DFT results

| Crystal | Symmetry | System | Theory | E(ε) − E(0) [meV atom⁻¹] | Average in-plane stress (σxx + σyy)/2 (tensile > 0) [GPa] |
|---|---|---|---|---|---|
| GeO8Si2Ti | Immm, no. 71 | -1.6% biaxial strain in the (001) plane | rigid-ion Morse (force field) | 10.32 | -11.67 |
| fergusonite LaNbO4 | C2/c, no. 15 | +2% biaxial strain in the (010) plane | PBEsol | 8.613 | 4.918 |